Simulation summary

Formula, Case, Theory, Remark, Result
a-In-Ga-O (In:Ga = 1:5) containing an H_i defect, "structure 4, 180 atoms per cell", r2SCAN + transition-state theory, "a learned potential made the glass; the activation energy is too high, to judge by measurements", "log10 D (cm²/s) at 100 °C, q = +1 -18.7; log10 D (cm²/s) at 200 °C, q = +1 -15.1; log10 D (cm²/s) at 300 °C, q = +1 -12.7; log10 D (cm²/s) at 400 °C, q = +1 -11.0"
"H_i in a melt-quenched a-InGaZnO₄ model, dT/dt = -270 K/ps during the quench", "structure 1, 168 atoms per cell", DD-PBE0 + transition-state theory with r2SCAN prefactors, "a learned potential made the glass; the activation energy is too high, to judge by measurements", "log10 D (cm²/s) at 100 °C, q = +1 -19.3; log10 D (cm²/s) at 200 °C, q = +1 -15.4; log10 D (cm²/s) at 300 °C, q = +1 -12.9; log10 D (cm²/s) at 400 °C, q = +1 -11.1"
"V_O defect in amorphous Ga-Zn oxide, Ga/Zn = 1/5", "structure 6, 150 atoms per cell", HSE06 + transition-state theory with r2SCAN prefactors, a learned potential made the glass; not checked against measurements; corrected for the glass's own relaxation, "log10 D (cm²/s) at 100 °C, q = +2 -18.7; log10 D (cm²/s) at 200 °C, q = +2 -15.1; log10 D (cm²/s) at 300 °C, q = +2 -12.7; log10 D (cm²/s) at 400 °C, q = +2 -11.1"
H_i in a-In-Ga-Zn-O (In:Ga:Zn = 1:3:2), mean of the samples, r2SCAN + transition-state theory, "a learned potential made the glass; the activation energy is too high, to judge by measurements", "log10 D (cm²/s) at 100 °C, q = +1 -18.7; log10 D (cm²/s) at 200 °C, q = +1 -15.0; log10 D (cm²/s) at 300 °C, q = +1 -12.6; log10 D (cm²/s) at 400 °C, q = +1 -10.9"
an O vacancy in amorphous Ga2O3, 180-atom sample no. 2, r2SCAN + transition-state theory, a learned potential made the glass; not checked against measurements, "log10 D (cm²/s) at 100 °C, q = +2 -26.2; log10 D (cm²/s) at 200 °C, q = +2 -21.0; log10 D (cm²/s) at 300 °C, q = +2 -17.6; log10 D (cm²/s) at 400 °C, q = +2 -15.3"
H_i in a-In-Ga-Zn-O (In:Ga:Zn = 1:2:1), mean of the samples, HSE06 + transition-state theory with r2SCAN prefactors, "a learned potential made the glass; the activation energy is too high, to judge by measurements", "log10 D (cm²/s) at 100 °C, q = +1 -19.0; log10 D (cm²/s) at 200 °C, q = +1 -15.3; log10 D (cm²/s) at 300 °C, q = +1 -12.9; log10 D (cm²/s) at 400 °C, q = +1 -11.2"
"V_O defect in amorphous In-Ga-Zn oxide, In/Ga/Zn = 2/1/1", "structure 4, 171 atoms per cell", HSE06 (relaxed in HSE06) + transition-state theory with r2SCAN prefactors, a learned potential made the glass; not checked against measurements; the highest saddle's energy is only estimated; corrected for the glass's own relaxation, "log10 D (cm²/s) at 100 °C, q = +2 -16.6; log10 D (cm²/s) at 200 °C, q = +2 -13.4; log10 D (cm²/s) at 300 °C, q = +2 -11.4; log10 D (cm²/s) at 400 °C, q = +2 -10.0"
H_i in a-In-Ga-Zn-O (In:Ga:Zn = 1:4:1), "structure 8, 174 atoms per cell", HSE06 (relaxed in HSE06) + transition-state theory with r2SCAN prefactors, "a learned potential made the glass; the activation energy is too high, to judge by measurements", "log10 D (cm²/s) at 100 °C, q = +1 -20.0; log10 D (cm²/s) at 200 °C, q = +1 -15.8; log10 D (cm²/s) at 300 °C, q = +1 -13.1; log10 D (cm²/s) at 400 °C, q = +1 -11.2"